Calculated properties

Within r2SCAN+rVV10, a surface Mo atom (bonded to 10 Mo, and to F of the adsorbate; 0.1 Å above the adsorbate-free surface's top heavy atom) beside intact adsorbed CH3F on bare Mo(110) surface (coverage 0.89 per nm²) is found to have a shortest Mo–Mo bond length of 2.70 Å, a longest Mo-Mo bond distance of 3.16 Å and a d(Mo–F_ads) of 2.37 Å.